Relaxed structures from a DFT study of these cases:
- a 2-atom Mo cluster on Si(111), with one H on each top Si atom
- a single Mo adatom on Si(111), with one H on each top Si atom
- a 3-atom Mo cluster on Si(111), with one H on each top Si atom

They can include metastable forms and reference structures, such as a clean host or a free molecule. Learned potentials proposed many of the starting structures, and made any amorphous part.

A slab (H18MoSi54), relaxed in r2SCAN+rVV10 with the first 27 atoms held:
73
Lattice="11.531 0 0 -5.7655 9.9861 0 0 0 28.5" pbc="T T F"
H 1.922 1.11 2
H 5.766 1.11 2
H 9.609 1.11 2
H 0 4.438 2
H 3.844 4.438 2
H 7.687 4.438 2
H -1.922 7.767 2
H 1.922 7.767 2
H 5.766 7.767 2
Si 1.922 1.11 3.496
Si 5.766 1.11 3.496
Si 9.609 1.11 3.496
Si 0 4.438 3.496
Si 3.844 4.438 3.496
Si 7.687 4.438 3.496
Si -1.922 7.767 3.496
Si 1.922 7.767 3.496
Si 5.766 7.767 3.496
Si 0 0 4.28
Si 3.844 0 4.28
Si 7.687 0 4.28
Si -1.922 3.329 4.28
Si 1.922 3.329 4.28
Si 5.766 3.329 4.28
Si -3.844 6.657 4.28
Si 0 6.657 4.28
Si 3.844 6.657 4.28
Si 0.008 0.004 6.626
Si 7.676 0.002 6.626
Si 1.925 3.327 6.628
Si 5.762 3.319 6.626
Si 9.608 3.328 6.632
Si -3.837 6.662 6.626
Si 0 6.661 6.628
Si 3.839 6.655 6.61
Si 3.846 0.001 6.658
Si 0.002 2.221 7.417
Si 7.686 2.218 7.421
Si -1.919 5.548 7.417
Si 1.922 5.548 7.387
Si 5.765 5.548 7.359
Si -3.851 8.872 7.448
Si 3.843 8.876 7.358
Si 3.841 2.228 7.455
Si 0.007 8.869 7.456
Si 1.916 5.544 9.706
Si 5.774 5.49 9.671
Si 3.797 8.913 9.67
Si -0.009 2.228 9.769
Si 3.841 2.208 9.834
Si 7.691 2.222 9.776
Si -1.919 5.536 9.77
Si -3.815 8.894 9.83
Si -0.011 8.88 9.834
Si 5.756 7.762 10.376
Si 9.612 1.101 10.522
Si 0.018 4.449 10.522
Si 7.681 4.445 10.522
Si 1.895 1.13 10.577
Si 5.783 1.12 10.576
Si 3.84 4.433 10.553
Si -1.919 7.734 10.577
Si 1.915 7.766 10.554
Mo 3.865 6.67 11.303
H 9.614 1.052 12.015
H 0.039 4.461 12.017
H 7.64 4.471 12.016
H 5.384 7.552 12.009
H 1.879 1.129 12.071
H 5.8 1.129 12.071
H -1.928 7.72 12.071
H 3.787 6.098 13
H 3.329 6.877 13.002

A slab (H18MoSi54), relaxed in PBEsol with the first 27 atoms held:
73
Lattice="11.531 0 0 -5.7655 9.9861 0 0 0 28.5" pbc="T T F"
H 1.922 1.11 2
H 5.766 1.11 2
H 9.609 1.11 2
H 0 4.438 2
H 3.844 4.438 2
H 7.687 4.438 2
H -1.922 7.767 2
H 1.922 7.767 2
H 5.766 7.767 2
Si 1.922 1.11 3.496
Si 5.766 1.11 3.496
Si 9.609 1.11 3.496
Si 0 4.438 3.496
Si 3.844 4.438 3.496
Si 7.687 4.438 3.496
Si -1.922 7.767 3.496
Si 1.922 7.767 3.496
Si 5.766 7.767 3.496
Si 0 0 4.28
Si 3.844 0 4.28
Si 7.687 0 4.28
Si -1.922 3.329 4.28
Si 1.922 3.329 4.28
Si 5.766 3.329 4.28
Si -3.844 6.657 4.28
Si 0 6.657 4.28
Si 3.844 6.657 4.28
Si 0.009 0.004 6.623
Si 7.677 0.003 6.623
Si -1.922 3.329 6.629
Si 1.926 3.326 6.625
Si 5.763 3.319 6.623
Si -3.836 6.662 6.623
Si -0.001 6.662 6.624
Si 3.841 6.655 6.607
Si 3.848 0.002 6.657
Si 3.844 8.878 7.35
Si 0.003 2.222 7.41
Si 7.687 2.219 7.414
Si -1.918 5.549 7.41
Si 1.922 5.548 7.374
Si 5.767 5.547 7.351
Si -3.851 8.872 7.443
Si 3.842 2.231 7.453
Si 0.009 8.87 7.453
Si 1.923 5.549 9.688
Si 5.775 5.489 9.66
Si 3.795 8.913 9.659
Si -0.009 2.234 9.76
Si 3.845 2.204 9.83
Si 7.697 2.224 9.767
Si -1.913 5.533 9.76
Si -3.808 8.897 9.822
Si -0.012 8.884 9.83
Si 5.762 7.766 10.352
Si 9.616 1.102 10.511
Si 3.84 4.429 10.539
Si 7.685 4.447 10.511
Si 0.028 4.454 10.509
Si 1.912 7.769 10.544
Si 1.892 1.133 10.567
Si 5.792 1.124 10.569
Si -1.917 7.729 10.568
Mo 3.875 6.675 11.254
H 9.617 1.055 12.015
H 0.046 4.465 12.015
H 7.644 4.471 12.016
H 5.324 7.521 12.027
H 1.877 1.128 12.073
H 5.807 1.133 12.075
H -1.928 7.719 12.074
H 3.812 6.075 12.926
H 3.325 6.895 12.929

A slab (H18MoSi54), relaxed in rev-vdW-DF2 with the first 27 atoms held:
73
Lattice="11.531 0 0 -5.7655 9.9861 0 0 0 28.5" pbc="T T F"
H 1.922 1.11 2
H 5.766 1.11 2
H 9.609 1.11 2
H 0 4.438 2
H 3.844 4.438 2
H 7.687 4.438 2
H -1.922 7.767 2
H 1.922 7.767 2
H 5.766 7.767 2
Si 1.922 1.11 3.496
Si 5.766 1.11 3.496
Si 9.609 1.11 3.496
Si 0 4.438 3.496
Si 3.844 4.438 3.496
Si 7.687 4.438 3.496
Si -1.922 7.767 3.496
Si 1.922 7.767 3.496
Si 5.766 7.767 3.496
Si 0 0 4.28
Si 3.844 0 4.28
Si 7.687 0 4.28
Si -1.922 3.329 4.28
Si 1.922 3.329 4.28
Si 5.766 3.329 4.28
Si -3.844 6.657 4.28
Si 0 6.657 4.28
Si 3.844 6.657 4.28
Si 0.008 0.005 6.635
Si 7.677 0.002 6.635
Si -1.922 3.329 6.64
Si 1.926 3.328 6.637
Si 5.762 3.319 6.635
Si -3.836 6.662 6.635
Si 0.001 6.662 6.637
Si 3.841 6.656 6.617
Si 3.849 0.003 6.665
Si 0.003 2.222 7.433
Si 7.687 2.219 7.437
Si -1.918 5.549 7.433
Si 5.766 5.548 7.375
Si 1.925 5.55 7.403
Si 3.844 8.877 7.375
Si 3.842 2.229 7.473
Si -3.849 8.874 7.461
Si 0.008 8.87 7.473
Si 5.77 5.488 9.695
Si 1.926 5.551 9.728
Si 3.793 8.911 9.694
Si -0.008 2.233 9.792
Si 7.694 2.223 9.8
Si -1.914 5.534 9.793
Si -3.809 8.897 9.849
Si 3.842 2.205 9.859
Si -0.013 8.883 9.859
Si 5.763 7.766 10.401
Si 1.893 1.131 10.608
Si 5.787 1.122 10.609
Si 9.615 1.101 10.552
Si 3.84 4.426 10.603
Si 7.683 4.447 10.553
Si 0.027 4.454 10.551
Si -1.918 7.732 10.608
Si 1.909 7.771 10.605
Mo 3.873 6.675 11.346
H 1.876 1.127 12.113
H 5.803 1.132 12.114
H 9.617 1.054 12.056
H 0.043 4.463 12.056
H 7.644 4.473 12.056
H 5.391 7.556 12.06
H -1.93 7.72 12.113
H 3.803 6.102 13.06
H 3.342 6.886 13.061
